Simulation summary

In4GaPSb4 (Cm), (010) surface, 8.9 Å film by HSE06 => calculated direct band gap 1.515 eV
TiZr4In (P2/m) by HISS => cell volume per atom 22 Å³ per atom
kesterite Ag2ZnGeSe4, Cl_Se defect, 1 out of 16 by PBEsol => substitution energy E_sub 0.1 eV
CuHgSI (Pna2_1) by HSE06 => calculated largest energy gap near the Fermi level 1.751 eV, calculated electronic gap between occupied and empty levels 1.751 eV
Ba2LaRuS6 (Fm-3m) by PBEsol (remark: not the ground state) => cell volume per atom 25 Å³ per atom
neptunium dihydride (Fm-3m) by r2SCAN (remark: not the ground state) => magnetic moment 1.2 μB per atom
Te4Bi3AsCl4 (Cm) by rVV10 => cell volume per atom 32 Å³ per atom
In2GaP2Sb (Cm) by r2SCAN => cell volume per atom 27 Å³ per atom
TaMoS2Se2 (P3m1), Sb substituting for Se (site 1 of 4), 1 in 12 by LDA => DOS near EF (about ±0.4 eV) 0.531 states/eV per atom
La4Ag3Sn (I4/mmm), (100) surface, 13.5 Å thick by vdW-DF3-opt2 => DOS near EF (about ±0.2 eV) 1.189 states/eV per atom
LaAu (Pnma) by SCAN+rVV10 (remark: doubtful: it includes the strain energy of another functional's geometry) => heat of formation -1.0 eV/atom
HfIrCuAl (F-43m) by HSE06 => calculated VBM–CBM gap 0.0 eV